Calculated properties

r²SCAN+U+rVV10 run on orthorhombic CuSi2O5 (space group Pbam) (remark: the magnetic order is undecided) finished: net moment = 0.12 μB per atom
DFT (r2SCAN) run on Mn7Ni2Al7 (space group P4/mmm) (remark: the magnetic order is undecided) finished: net moment = 0.14 μB per atom